{"compound": "glassy InGaZnO4", "system": "O atom (bonded to 3 In and 1 Ga; 2.81 Å from the defect) at an O vacancy holding one H (charge -1; as H on metal; the missing O was bonded to 2 Ga and 1 Zn; nearest metals Ga at 1.9 Å, Zn at 2.5 Å, Ga at 2.9 Å, Ga at 3.1 Å and In at 3.6 Å)", "method": "LAK on r²SCAN geometries", "remark": "such values missed their lab check; a learned potential made the glass; metals trap two of the electrons, and in HSE06 such forms are almost never as stable as charge +1; includes a lasting rearrangement of the glass", "nuclear quadrupole coupling constant C_Q of ¹⁷O [MHz]": -2.49}